DFT results

| compound | space group | expt. | functional | result |
|---|---|---|---|---|
| Hf₃TiTe₂ | C2/m | - | r2SCAN+rVV10 | ρ_calc 10.14 g cm⁻³; ΔE vs. competing phases 47 meV atom⁻¹; E_coh per atom 5.54 eV/atom; DOS at E_F 0.58 per eV per atom |
| ZrRhSn | Pnma | - | DFT (r2SCAN) | V/N 19 Å^3/atom |
| BaGa₂Ge₂ | Cmcm | - | DFT (r2SCAN) | E_form -0.5 eV/atom |
| CsNpF₆ | R3̄ | - | DFT (r2SCAN) | ρ_calc 5.23 g cm⁻³; ΔE vs. competing phases -37 meV atom⁻¹; E_coh per atom 4.84 eV/atom |
| SnI₂F₂ | Cmce | - | r2SCAN+rVV10 | ρ_calc 4.81 g cm⁻³; ΔE vs. competing phases 18 meV atom⁻¹; E_coh per atom 3.16 eV/atom |
| GdYH₄ | P4/mmm | - | DFT (r2SCAN) | V/N 12 Å^3/atom |
| LiPtAuZn | I4/mmm | - | r2SCAN+rVV10 | V/N 14 Å^3/atom |
| Ca₂C₆P | R3̄m | - | r2SCAN+rVV10 | V/N 14 Å^3/atom |
| ScMgMn2Ni8 | P-4m2 | - | DFT (r2SCAN) | total magnetic moment per atom 1.0 μB per atom |
| Sn (elemental tin) | C2/m | Sn (gray, Fd-3m): formation enthalpy -2.1 kJ/mol (298 K, relative to white Sn) | DFT (r2SCAN) | E_form 0.1 eV/atom |
| monoclinic silicon monoarsenide | C2/m | - | DFT (r2SCAN) | shear elastic modulus 17 GPa; modulus of elasticity 41 GPa |
| Lu₂Ni₅Zn₁₂ | R3̄m | - | DFT (r2SCAN) | E_form -0.3 eV/atom |